Computed values

Crystal & Case & Functional & Remark & Core-level Cl 2p binding-energy shift (relative to Cl on O's site at charge +1) [eV] \\
\hline
cuprite (Cu2O) & pair made of Cl on the O site and Zn on the Cu site, charge 0, atom: Cl with 5 Cu at 2.18 to 2.71 Å, part of the defect & HSE06 ΔSCF on r2SCAN geometries & such values missed their lab check, which had only other elements & -3.57 \\